Simulation summary

Formula, Symmetry, Method, Bulk modulus K [GPa]
MgZn4O5, Cm, MACE-MPA-0 (machine-learned potential), 127
Ta9FeCoS6, "P-6, no. 174", SevenNet-l3i5 (machine-learned potential), 99
SnGe5Se2Te4, Cm, DFT-PBEsol, 40
ordered Hg0.5Zn0.5S, "P3m1, no. 156", Stillinger-Weber (force field), 87
FeNiTe2, "P-3m1, no. 164", PET-OMat-S (machine-learned potential), 118
La2BiAlO6, R-3, MACE-MPA-0 (machine-learned potential), 129
ordered Sr0.375Ca0.625, "I4/mmm, no. 139", MACE-MPA-0 (machine-learned potential), 15
ordered Sn0.5Si0.5O2, "C222_1, no. 20", DFT-PBEsol, 10
ordered Ge0.5SiSn0.5C, "P3m1, no. 156", DFT (LDA), 125
TiMoN2, "P-6m2, no. 187", DFT-PBEsol, 331
Ti3Pt2NiGe3, "I-4m2, no. 119", MACE-MPA-0 (machine-learned potential), 151
Ga2SbP, P-4m2, DFT-PBE, 57
CdZn2In2O6, "R3m, no. 160", DFT-PBEsol, 139
Al4In2P3As3, Cm, PET-OMat-S (machine-learned potential), 67
Ta4Fe4BiSb3, P-43m, MACE-MPA-0 (machine-learned potential), 218
ordered Ta0.5Nb0.5N, "P-6m2, no. 187", PET-OMat-S (machine-learned potential), 332